DFT results

compound, symmetry, case, theory, average nearest-neighbor distance [Å], average distance from the C site to its 2 nearest neighbors [Å]
Mn2AlC2, Cmmm, constrained to the Mn2AlB2 lattice, DFT-PBE, 1.998, 1.743